Simulation summary

Within r2SCAN+rVV10, the (100) face of orthorhombic BaRbBr₃ (Pmmn) (12.2 Å thick film) is found to have a CBM depth below vacuum of 1.12 eV. The (11-20) face of rhombohedral PbPdF₆ (R-3m) (11.0 Å thick film) was studied in HSE12s, where its CBM depth below vacuum equals 6.85 eV. The (001) surface of MgHgO2 (C2/c) (5.3 Å film) was studied in DFT (LDA), where its CBM depth below vacuum equals 3.75 eV. Within DFT (LDA), the (100) surface of Li2BaSiTe4 (I-42m) (3.7 Å film) is found to have a CBM depth below vacuum of 3.93 eV. Within GAM, the (100) face of tetragonal Cu₂MgSiSe₄ (I-42m) (14.2 Å thick film) is found to have a CBM depth below vacuum of 4.61 eV. The (010) face of monoclinic In₃AsS₃ (Cm) (4.0 Å thick film) was studied in rMS-RPBEl (remark: doubtful), where its CBM depth below vacuum equals 4.04 eV. Within DFT (r2SCAN), a sheet of RhGaSe3 is found to have a CBM depth below vacuum of 4.74 eV. Within AM05, the (11-20) face of rhombohedral Zn₄HgSe₂Te₃ (R3m) (8.5 Å thick film) is found to have a CBM depth below vacuum of 3.54 eV.